First-principles data

| formula | space group | case | method | bandgap of the input band structure (HSE06 with SOC) [eV] |
|---|---|---|---|---|
| Ag2ZnTiSe4 | I-42m | temperature: 600, bands: hse06, carriers: holes, doping: 19 | r²SCAN's bands fitted to HSE06's (with spin-orbit coupling) | 1.37 |
| rhombohedral bismuth telluride | - | temperature: 300, bands: hse06, carriers: holes, doping: 19 | r²SCAN's bands fitted to HSE06's (with spin-orbit coupling) | 0.09 |
| SnGeTe2 | Cc | - | r²SCAN's bands fitted to HSE06's (with spin-orbit coupling) | 0.56 |
| Ba2ThTe4 | Pbam | temperature: 900, bands: hse06, carriers: electrons, doping: 19 | r²SCAN's bands fitted to HSE06's (with spin-orbit coupling) | 1.77 |
| CuCdAuSiTe4 | Pc | - | r²SCAN's bands fitted to HSE06's (with spin-orbit coupling) | 1.09 |
| Ag2ZnSiTe4 | I-4 | temperature: 300, bands: hse06, carriers: electrons, doping: 19 | r²SCAN's bands fitted to HSE06's (with spin-orbit coupling) | 1.33 |
| Ag2MgSiTe4 | I-4 | temperature: 900, bands: hse06, carriers: electrons, doping: 19 | r²SCAN's bands fitted to HSE06's (with spin-orbit coupling) | 1.59 |
| chalcopyrite beryllium silicon nitride | - | temperature: 300, bands: hse06, carriers: holes, doping: 19 | r²SCAN's bands fitted to HSE06's (with spin-orbit coupling) | 4.86 |
| Li5SrMgBi2Sb | R3m | temperature: 600, bands: hse06, carriers: electrons, doping: 19 | r²SCAN's bands fitted to HSE06's (with spin-orbit coupling) | 0.61 |
| Se2S | C2 | temperature: 900, bands: hse06, carriers: electrons, doping: 19 | r²SCAN's bands fitted to HSE06's (with spin-orbit coupling) | 2.32 |
| Cs4NbInP4 | P21212 | temperature: 900, bands: hse06, carriers: holes, doping: 19 | r²SCAN's bands fitted to HSE06's (with spin-orbit coupling) | 1.69 |
| NaMgAs | P4/nmm | temperature: 900, bands: hse06, carriers: holes, doping: 19 | r²SCAN's bands fitted to HSE06's (with spin-orbit coupling) | 1.73 |